{"compound": "CeTeI", "space_group": "Pmmn", "method": "r²SCAN+rVV10", "electron effective mass [m₀]": 20.00}
{"compound": "ZnAgAsS₃", "space_group": "Cc", "method": "r²SCAN", "electron effective mass [m₀]": 0.64}
{"compound": "ZnBa₂O₃", "space_group": "C2/c", "method": "r²SCAN", "electron effective mass [m₀]": 0.39}
{"compound": "C₁₀H₁₀Br₂O₆", "space_group": "Cc", "method": "r²SCAN+rVV10", "electron effective mass [m₀]": 6.00}
{"compound": "ZrPm₃Li₃Se₈", "space_group": "R-3m", "method": "r²SCAN+rVV10", "electron effective mass [m₀]": 0.56}
{"compound": "NbS₃ (niobium trisulfide)", "space_group": "P2₁/c", "method": "r²SCAN+rVV10", "electron effective mass [m₀]": 0.62}
{"compound": "BaSrAg2Sb2", "space_group": "P-3m1", "method": "r²SCAN+rVV10", "electron effective mass [m₀]": 0.32}
{"compound": "Cs₄Y₂O₆", "space_group": "C2/m", "method": "r²SCAN", "electron effective mass [m₀]": 1.10}
{"compound": "Sn₂NaSbCl₈", "space_group": "P2/m", "method": "r²SCAN+rVV10", "electron effective mass [m₀]": 0.74}
{"compound": "AlBa₂SbS₅", "space_group": "Pnma", "method": "r²SCAN+rVV10", "electron effective mass [m₀]": 0.82}
{"compound": "VAgCs₂Br₆", "space_group": "Fm-3m", "method": "r²SCAN+U+rVV10", "electron effective mass [m₀]": 45.00}
{"compound": "ScBa₃P₃", "space_group": "P2₁/c", "method": "r²SCAN+rVV10", "electron effective mass [m₀]": 1.40}
{"compound": "MgIn₂Te₄ (magnesium indium telluride)", "space_group": "I-42m", "method": "r²SCAN+rVV10", "electron effective mass [m₀]": 0.16}
{"compound": "zircon-type scandium phosphate", "method": "r²SCAN", "electron effective mass [m₀]": 4.30}
{"compound": "GaAgNaF₆", "space_group": "P4₂nm", "method": "r²SCAN", "electron effective mass [m₀]": 18.00}
{"compound": "C19H21NO3", "space_group": "P1", "method": "r²SCAN+rVV10", "electron effective mass [m₀]": 6.90}
{"compound": "HfSrK₂Te₄", "space_group": "P2/m", "method": "r²SCAN+rVV10", "electron effective mass [m₀]": 0.51}
{"compound": "Rb₂SiH₂F₄", "space_group": "C2/m", "method": "r²SCAN", "electron effective mass [m₀]": 1.20}
{"compound": "NaH₃As₂O₇", "space_group": "C2/m", "method": "r²SCAN", "electron effective mass [m₀]": 0.55}
{"compound": "tavorite-type LiMgSO₄F", "method": "r²SCAN", "electron effective mass [m₀]": 0.57}
{"compound": "TlRb₂SbO₄", "space_group": "I-4", "method": "r²SCAN", "electron effective mass [m₀]": 2.20}
{"compound": "Cu₂SrSiS₄", "space_group": "I-42m", "method": "r²SCAN", "electron effective mass [m₀]": 0.48}
{"compound": "Ni₅LiNa₄O₁₀", "space_group": "C2/m", "method": "r²SCAN+U", "electron effective mass [m₀]": 3.00}
{"compound": "LiAt·H2O", "space_group": "Pmma", "method": "r²SCAN+rVV10", "electron effective mass [m₀]": 0.27}